Calculated properties

Compound	Symmetry	Case	Method	Result
tetragonal Cs2GeCl5I	I4mm, No. 107	(110) in-plane biaxial strain of +1.5%, no out-of-plane cell relaxation	r2SCAN	elastic strain energy 1.091 meV atom⁻¹; average in-plane stress (σxx + σyy)/2 (tensile > 0) 0.334 GPa
beta-Sn	I41/amd	-3% uniaxial strain along [110]	GFN1-xTB (tight binding)	elastic strain energy 4.765 meV atom⁻¹; uniaxial stress σ (positive in tension) -1.968 GPa
monoclinic SrZn2F6	C2/m, No. 12	(001) in-plane biaxial strain of +2.4%, no out-of-plane cell relaxation	r2SCAN	elastic strain energy 7.420 meV atom⁻¹; average in-plane stress (σxx + σyy)/2 (tensile > 0) 3.237 GPa
rhombohedral aluminum carbide	R-3m, No. 166	-3% strain applied along the [1-100] axis	CHGNet 0.3.0 (machine-learned potential)	elastic strain energy 5.404 meV atom⁻¹; uniaxial stress σ (positive in tension) -4.992 GPa
MgAgAs-type TiPtGe	-	-0.75% strain applied along the [110] axis	PBEsol	elastic strain energy 0.541 meV atom⁻¹; uniaxial stress σ (positive in tension) -1.325 GPa
Sc5C3N	P63mc	+1.5% shear strain between [0001] and [1-100]	PBEsol	elastic strain energy -0.024 meV atom⁻¹; shear stress 0.293 GPa
monoclinic Cd4Zn2SeS3Te2	C2, No. 5	-4.5% equibiaxial strain in (001)	PBEsol	elastic strain energy 20.23 meV atom⁻¹; average in-plane stress (σxx + σyy)/2 (tensile > 0) -2.867 GPa
orthorhombic Bi2WO6 (bismuth tungstate)	Aea2, No. 41	-2.25% strain applied along the [010] axis	PET-MAD-S 1.6 (machine-learned potential)	elastic strain energy 2.001 meV atom⁻¹; uniaxial stress σ (positive in tension) -2.004 GPa
rhombohedral InGaO3	R3c, No. 161	-0.75% equibiaxial strain in (0001)	PET-MAD-S 1.6 (machine-learned potential)	elastic strain energy 1.660 meV atom⁻¹; average in-plane stress (σxx + σyy)/2 (tensile > 0) -3.236 GPa
2H-SiC	P63mc	+4.5% shear strain between [1-100] and [0001]	r2SCAN	elastic strain energy 10.80 meV atom⁻¹; shear stress 7.433 GPa
ε-indium monoselenide	-	[0001] axis strained by -3%, remaining dimensions unchanged	rev-vdW-DF2	elastic strain energy 3.217 meV atom⁻¹; uniaxial stress σ (positive in tension) -1.202 GPa
tetragonal Ga2AlAs3	I-4m2, No. 119	+1% equibiaxial strain in (001)	N12	elastic strain energy 1.426 meV atom⁻¹; average in-plane stress (σxx + σyy)/2 (tensile > 0) 1.133 GPa
Mg2Cd2HgSeTe4	Cm	-1% biaxial strain in the (010) plane	SCAN+rVV10	elastic strain energy 1.706 meV atom⁻¹; average in-plane stress (σxx + σyy)/2 (tensile > 0) -0.752 GPa
LiLa2CuO2S2	P-4m2	+0.8% biaxial strain in the (100) plane	r²SCAN+D4	elastic strain energy 1.115 meV atom⁻¹; average in-plane stress (σxx + σyy)/2 (tensile > 0) 1.304 GPa
4H-zinc sulfide	-	+1.2% equibiaxial strain in (0001)	LDA	elastic strain energy 2.696 meV atom⁻¹; average in-plane stress (σxx + σyy)/2 (tensile > 0) 1.874 GPa
Al3GaP2As2	Amm2	+1.6% uniaxial strain along [100]	PBEsol	elastic strain energy 1.957 meV atom⁻¹; uniaxial stress σ (positive in tension) 1.807 GPa